Simulation summary

crystal	space group	method	magnetization M [μ_B/atom]
VTe₂	P6₃mc, no. 186	HSE06 hybrid DFT	0.51
Sn₂Co₃Pd₄	C2/m, no. 12	HISS	0.70